compound  system  theory  remark  result
SiBCN (amorphous, 8 at% H, model formula Si28B24N54C8H10)  reaction B-N + H2 → B-H + H-N of one molecule with one B-N bond, at one 1.49 Å bond picked as typical, with the attacked B bonded to 2 N and 1 C, and the leaving N to 1 B and 2 Si at angles of 104° and 129° to the bond  r2SCAN+rVV10  the glass is a bond-switching model; this glass's gap and easiest reactions may be those of defects  zero-point correction to the energy of the molecule beside the bond before it reacts (relative to the free gas and the empty glass) 0.04 eV; zero-point correction to the reaction energy (from the free gas and the empty glass) 0.29 eV
phosphosilicate glass with one P to eight Si (modelled as Si32P4O74)  reaction Si-O + HF → Si-F + H-O of one molecule with one Si-O bond, at one 1.63 Å bond picked for a low product, with the attacked Si bonded to 4 O, and the leaving O to 2 Si at an angle of 156° to the bond  r2SCAN+rVV10  the glass is a bond-switching model  zero-point correction to the energy of the molecule beside the bond before it reacts (relative to the free gas and the empty glass) 0.09 eV; zero-point correction to the transition-state energy (relative to the free gas and the empty glass) 0.01 eV; zero-point correction to the reaction energy (from the free gas and the empty glass) 0.11 eV
organosilicate glass (SiCOH) with CH3/Si = 2/3 (Si27C18O45H54 model)  reaction Si-CH3 + H2O → Si-OH + CH4 of one molecule with one Si-CH3 bond, at one 1.84 Å bond picked as typical, with the attacked Si bonded to 3 O and 1 C, and the leaving C to 3 H and 1 Si at angles of 110°, 111° and 111° to the bond  r2SCAN+rVV10  the glass is a bond-switching model  zero-point correction to the energy of the molecule beside the bond before it reacts (relative to the free gas and the empty glass) 0.07 eV; zero-point correction to the transition-state energy (relative to the free gas and the empty glass) -0.01 eV; zero-point correction to the reaction energy (from the free gas and the empty glass, with the by-product removed to the gas) 0.04 eV
amorphous Si2N2O  reaction Si-N + HBr → Si-Br + H-N of one molecule with one Si-N bond, at one 1.73 Å bond picked for a low transition state, with the attacked Si bonded to 1 O and 3 N, and the leaving N to 3 Si at angles of 93° and 156° to the bond  r2SCAN+rVV10  a learned potential made the glass  zero-point correction to the energy of the molecule beside the bond before it reacts (relative to the free gas and the empty glass) 0.06 eV
hydrogenated amorphous silicon nitride (SiN:H) with 20% H (modelled as Si44N62H26)  reaction Si-H + HBr → Si-Br + H2 of one molecule with one Si-H bond, at one 1.48 Å bond picked as typical, with the attacked Si bonded to 1 H and 3 N, and the leaving H to 1 Si  r2SCAN+rVV10  the glass is a bond-switching model  zero-point correction to the energy of the molecule beside the bond before it reacts (relative to the free gas and the empty glass) 0.07 eV; zero-point correction to the transition-state energy (relative to the free gas and the empty glass) 0.04 eV; zero-point correction to the reaction energy (from the free gas and the empty glass, with the by-product removed to the gas) -0.10 eV
amorphous Si40C44H60 (SiC:H, [H] = 42 at.%)  reaction Si-C + NH3 → Si-NH2 + H-C of one molecule with one Si-C bond, at one 1.9 Å bond picked as typical, with the attacked Si bonded to 4 C, and the leaving C to 2 H and 2 Si at angles of 106°, 108° and 109° to the bond  r2SCAN+rVV10  the glass is a bond-switching model  zero-point correction to the energy of the molecule beside the bond before it reacts (relative to the free gas and the empty glass) 0.10 eV; zero-point correction to the transition-state energy (relative to the free gas and the empty glass) 0.03 eV; zero-point correction to the reaction energy (from the free gas and the empty glass) 0.15 eV
amorphous organosilicate dielectric (SiCOH) containing one -CH3 group per silicon atom (simulated as Si22C22O33H66)  reaction Si-CH3 + HF → Si-F + CH4 of one molecule with one Si-CH3 bond, at one 1.85 Å bond picked for a low transition state, with the attacked Si bonded to 2 O and 2 C, and the leaving C to 3 H and 1 Si at angles of 111°, 111° and 113° to the bond  r2SCAN+rVV10  the glass is a bond-switching model  zero-point correction to the energy of the molecule beside the bond before it reacts (relative to the free gas and the empty glass) 0.08 eV; zero-point correction to the transition-state energy (relative to the free gas and the empty glass) -0.01 eV; zero-point correction to the reaction energy (from the free gas and the empty glass, with the by-product removed to the gas) 0.04 eV
SiOCN (amorphous, 11 at% H, model formula Si40O40N18C10H14)  reaction Si-N + HF → Si-F + H-N of one molecule with one Si-N bond, at one 1.72 Å bond picked as typical, with the attacked Si bonded to 2 O and 2 N, and the leaving N to 3 Si at angles of 118° and 118° to the bond  r2SCAN+rVV10  the glass is a bond-switching model  zero-point correction to the energy of the molecule beside the bond before it reacts (relative to the free gas and the empty glass) 0.07 eV
a-SiO2  reaction Si-O + NH3 → Si-NH2 + H-O of one molecule with one Si-O bond, at one 1.61 Å bond picked as typical, with the attacked Si bonded to 4 O, and the leaving O to 2 Si at an angle of 158° to the bond  r2SCAN+rVV10  a learned potential made the glass; other bonds change too  zero-point correction to the energy of the molecule beside the bond before it reacts (relative to the free gas and the empty glass) 0.16 eV
B/P co-doped amorphous silica (3 B and 2 P per 14 Si, Si28B6P4O75 supercell)  reaction B-O + NH3 → B-NH2 + H-O of one molecule with one B-O bond, at one 1.36 Å bond picked for a low product, with the attacked B bonded to 3 O, and the leaving O to 1 B and 1 Si at an angle of 149° to the bond  r2SCAN+rVV10  the glass is a bond-switching model  zero-point correction to the energy of the molecule beside the bond before it reacts (relative to the free gas and the empty glass) 0.16 eV; zero-point correction to the transition-state energy (relative to the free gas and the empty glass) 0.03 eV
hydrogenated amorphous silicon carbonitride (SiCN:H) with 39% H (modelled as Si36N22C28H54)  reaction Si-CH3 + NH3 → Si-NH2 + CH4 of one molecule with one Si-CH3 bond, at one 1.87 Å bond picked as typical, with the attacked Si bonded to 2 N and 2 C, and the leaving C to 3 H and 1 Si at angles of 107°, 111° and 115° to the bond  r2SCAN+rVV10  the glass is a bond-switching model; other bonds change too  zero-point correction to the energy of the molecule beside the bond before it reacts (relative to the free gas and the empty glass) 0.18 eV
non-crystalline silicon oxycarbide containing 9 atom % C but no H (simulation cell Si42C10O64)  reaction Si-C + H2O → Si-OH + H-C of one molecule with one Si-C bond, at one 1.89 Å bond picked as typical, with the attacked Si bonded to 2 O and 2 C, and the leaving C to 4 Si at angles of 84°, 103° and 112° to the bond  r2SCAN+rVV10  the glass is a bond-switching model  zero-point correction to the energy of the molecule beside the bond before it reacts (relative to the free gas and the empty glass) 0.12 eV; zero-point correction to the transition-state energy (relative to the free gas and the empty glass) 0.01 eV; zero-point correction to the reaction energy (from the free gas and the empty glass) 0.14 eV